{"formula": "cubic Be2C(111) deposited on orthorhombic Cu3PSe4(110)", "xc": "r²SCAN+rVV10 with HSE06 band edges", "Ev(film) - Ev(substrate) [eV]": 0.56, "Ec(film) - Ec(substrate) [eV]": 1.40}